Q: What does HSE06@PBE give for a 2D form of WMoSe3Te (+1.5% in-plane uniaxial strain perpendicular to the shortest lattice vector, other dimensions fixed) (remark: doubtful)?
A: The conduction band minimum below the vacuum level is 3.68 eV.

Task: estimate the HSE06 result for a 2D form of Mo4S6TeSe (remark: doubtful).
Answer: conduction band minimum below the vacuum level 4.23 eV

Q: What does optB88-vdW give for a 2D form of Ti2GeO2?
A: The conduction band minimum below the vacuum level is 5.24 eV.

Q: What does LDA give for a sheet of Sb4S3SeTe2 (+4% uniaxial strain along a shortest lattice vector, other dimensions held) (remark: doubtful)?
A: The conduction band minimum below the vacuum level is 4.98 eV.

Q: What does WC give for a sheet of Bi2SeTe2 (remark: doubtful)?
A: The conduction band minimum below the vacuum level is 4.89 eV.

Q: What does PBEsol give for a 2D form of GeAsSe (+1% equibiaxial in-plane strain)?
A: The conduction band minimum below the vacuum level is 3.85 eV.

Q: What does r²SCAN give for a sheet of InGaO2 (remark: doubtful)?
A: The conduction band minimum below the vacuum level is 6.48 eV.

Task: estimate the r2SCAN+rVV10 result for a 2D form of WSeTe (remark: doubtful).
Answer: conduction band minimum below the vacuum level 3.90 eV

Task: estimate the PBEsol result for a sheet of Mg2H2O3.
Answer: conduction band minimum below the vacuum level 1.02 eV

Q: What does WC give for a sheet of ZrSSe?
A: The conduction band minimum below the vacuum level is 5.31 eV.

Task: estimate the PBEsol result for a sheet of GeSe (+1.5% biaxial strain in its plane).
Answer: conduction band minimum below the vacuum level 3.53 eV

Task: estimate the PBE+U result for a 2D form of MnBiSbTe4 (+3.6% equibiaxial in-plane strain).
Answer: conduction band minimum below the vacuum level 4.53 eV